Simulation summary

crystal  space group  functional  me* [mₑ]
AlTlLi2O4  I-42m, no. 121  r2SCAN  0.36
KInGe2O6  C2/c  r2SCAN  0.35
C3H10NO3P  P21  r²SCAN+rVV10  1.20
TcI3Br  P21/m, no. 11  r²SCAN+rVV10  6.10
C16H12CdCl2N4O2  C2/c, no. 15  r²SCAN+rVV10  6.70
monazite-type PuPO4  -  r2SCAN  36.00
C8H18BrNO2SZn  P-1, no. 2  r²SCAN+rVV10  2.10
C32H18F4  P-1, no. 2  r²SCAN+rVV10  7.90
Ac2LiNaTe4  P2/m, no. 10  r²SCAN+rVV10  0.45
HfCaGe2O7  C2, no. 5  r2SCAN  0.47
BaSn2S3  P21/m  r²SCAN+rVV10  0.57
CsSiTe3  Cc  r²SCAN+rVV10  1.10
Ca2N2I  C2/c, no. 15  r2SCAN  1.20
Na2CrAsO7C  P21/m, no. 11  r²SCAN+U  2.20
La2BiCuSe5  Cmc21  r²SCAN+rVV10  0.48
C18H14O4S3  P21  r²SCAN+rVV10  13.00
Ca2Al(SO4)2ClF2·4H2O  I4/m  r2SCAN  0.52
Al2AsP  P-4m2, no. 115  r2SCAN  0.32
TcAg2O2F4  C2/m, no. 12  r2SCAN  1.10
Sn2PoSe6  C2/m, no. 12  r²SCAN+rVV10  0.42
C19H24Cl2N2O9  P1, no. 1  r²SCAN+rVV10  6.80
AlNaCs2Sb2  Ibam, no. 72  r²SCAN+rVV10  0.57
Pr5Si2O8(SeO3)3F  P-1  r2SCAN  5.30
Ag3VO4  C2/c  r2SCAN  1.60